Computed values

TiFeGe₂ (space group Pbam) by r2SCAN => formation enthalpy -0.35 eV atom⁻¹
CdCo(AsO₄)(OH) (space group Pnma) by r²SCAN+U => bulk modulus K 98 GPa
KMnCl₃ (space group P4/mbm) by r²SCAN+U => me* in the ab plane 1.1 mₑ, electron effective mass along c 1.2 mₑ
AgVOF4 (space group P21/c) by HSE06 => calculated band-gap energy 3.29 eV
GaAlO3 (space group Pna21) by r²SCAN shifted to the HSE06 gap => threshold energy for direct absorption of 1 per micrometer 5.52 eV, calculated blueshift of the absorption onset from the bandgap 0.07 eV, threshold energy for direct absorption of 10 per micrometer 6.66 eV, α_direct at λ = 589 nm 0.00 per μm, ideal solar cell efficiency for a 0.5 μm thick absorber with direct absorption only 0.0 %
Ba₂RuO₅(OH) (space group Cm) by r2SCAN => CBM effective mass 4.10 mₑ
Rb₂CdCl₄ (space group I4/mmm) by r²SCAN+rVV10 shifted to the HSE06 gap => threshold energy for direct absorption of 1 per micrometer 5.12 eV, calculated blueshift of the absorption onset from the bandgap 0.54 eV, threshold energy for direct absorption of 10 per micrometer 5.68 eV, α_direct at λ = 589 nm 0.00 per μm, ideal solar cell efficiency for a 0.5 μm thick absorber with direct absorption only 0.0 %
Na₂LiCoF₆ (space group I4/m) by r²SCAN+U => electron occupation of the 3d subshell per cobalt atom 7.0, barycentre of the filled part of the Co 3d band referenced to the valence band edge Ev -1.81 eV, electron occupation of the 2p subshell per fluorine atom 5.7, barycentre of the filled part of the F 2p band referenced to the valence band edge Ev -2.72 eV
RbBaAg₂Te₄ (space group I4mm) by r²SCAN+rVV10 => imaginary part of the interband dielectric function at 3 eV 2.8, imaginary part of the interband dielectric function at 5 eV 8.0
C₁₈H₁₃ClN₂O (space group P-1) by r²SCAN+rVV10 => electron occupation of the 2p subshell per nitrogen atom 3.4, barycentre of the filled part of the N 2p band referenced to the valence band edge Ev -3.71 eV, electron occupation of the 3p subshell per chlorine atom 5.1, barycentre of the filled part of the Cl 3p band referenced to the valence band edge Ev -3.34 eV
BaIn₂As₂ (space group P6₃/mmc) by r²SCAN+rVV10 => imaginary part of the interband dielectric function at 0.5 eV 1.4, imaginary part of the interband dielectric function at 0.75 eV 1.3, imaginary part of the interband dielectric function at 1 eV 1.3, imaginary part of the interband dielectric function at 1.25 eV 1.6, imaginary part of the interband dielectric function at 1.5 eV 2.4, imaginary part of the interband dielectric function at 2 eV 5.1
LuPt₂Be (space group Cmcm) by r2SCAN => reflectivity at 450 nm 51 %, reflectivity at 550 nm 51 %, reflectivity at 633 nm 58 %, reflectivity at 650 nm 58 %